Calculated properties

Compound	Space group	Case	Functional	Remark	Result
titanium(III) nitride	Fm-3m	(7 11 9) facet, N-ended (111) vicinal, unreconstructed, ground-state edge termination (PBEsol, chemical potentials halfway between the elemental limits), lowest-coordinated N with CN = 3, 1 N atom missing per step period relative to bulk plus terraces	LDA on rescaled PBEsol geometries	not checked against measurements	work function 6.0 eV
iridium	Fm-3m	decohesion at a (111) layer of niobium atoms substituting for iridium, 3.91 Nb atoms/nm² (1 per 4 primitive surface cells), charge-neutral supercell, cleaved between atomic layers 2.22 Å apart, Nb on the relaxed cleavage surface	DFT-r2SCAN	-	work function (of the face with Nb) 5.2 eV